DFT results

Task: estimate the WC result for TiHg in P4/nmm (remark: doubtful).
Answer: density of states within about 0.2 eV of the Fermi level 0.830 states/eV per atom and mean Fermi velocity 3.389 10⁵ m/s